According to DFT (LDA), AlBN2 [P-4m2, No. 115] (+2% biaxial strain parallel to (001), zero out-of-plane strain) has a calculated band gap Eg of 2.60 eV.
At the DFT-PBEsol level, α-strontium metasilicate [C2/c, No. 15] ((001) biaxial strain, ε = +3.6%) shows a calculated band gap Eg of 4.47 eV.
According to hybrid DFT (HSE06), Cu2InGaTe2Se2 [Fmm2, No. 42] has a calculated band gap Eg of 0.57 eV.
According to hybrid DFT (HSE06), Hg2Be3S5 [R3m, No. 160] has a calculated band gap Eg of 1.90 eV.
At the DFT (r2SCAN) level, MgCd4S5 [I-4m2, No. 119] shows a calculated band gap Eg of 1.89 eV.
According to HSE12, TiHf2Nb3C3 [R3] has a calculated band gap Eg of 0.00 eV.
At the AM05 level, W3Ge4Si2 [C222, No. 21] shows a calculated band gap Eg of 0.00 eV.
At the DFT (r2SCAN) level, MgPbSSe [C2/m] shows a calculated band gap Eg of 1.26 eV.